First-principles data

GaAlYN3 (P3m1, #156); PET-OMAD-S (machine-learned potential) (remark: without LO-TO splitting); highest-frequency Γ mode without LO–TO splitting: 658 cm⁻¹
Bi2Sn6AuAg (C2, #5); PBEsol; theoretical bandgap energy: 0.0 eV